[optB88-vdW] Ca4AuSnN2 (Amm2), (010) surface plane, thickness t = 3.5 Å (remark: doubtful: it includes the strain energy of another functional's geometry): surface formation energy = 0.97 J/m2
[vdW-DF-cx] CaAl2O4 (P21/m), H_O center (site 3 of 4), with 6.25% hydrogen: M_tot per cell = 1 μB, maximum spin magnetic moment on a single atom = 0.226 μB
[DFT (r2SCAN)] ZrAuGa (F-43m): Voigt-Reuss-Hill Poisson ratio ν_VRH = 0.316, speed of sound (longitudinal, polycrystalline) = 4.563 km s⁻¹, isotropic aggregate V_S = 2.369 km s⁻¹, θ_D from elastic constants = 288.5 K
[PBEsol+DMFT] Y3Co3In (Cmcm): maximum PM-phase persistent d-shell moment = 0.340 μB, maximum short-time (τ = 0) d-shell moment = 1.490 μB